compound; space group; method; net magnetization [Bohr magnetons per atom]
hexagonal Hf2FeN; P6_3/mmc, hexagonal; PBEsol; 0.18